First-principles data

A Cl atom (bonded to 3 Co of the surface; one of 3 alike) of reacted PCl3 (split into P (on Co) and 3 × Cl (on Co)) on uncovered (0001) face of cobalt (θ = 1.19 nm⁻²) was studied in r2SCAN+rVV10 (remark: other products may be lower), where its shortest bond length Cl-Co (to the surface) equals 2.32 Å, its longest bond length Cl-Co (to the surface) equals 2.34 Å and its height above the adsorbate-free surface's top heavy atom equals 1.9 Å.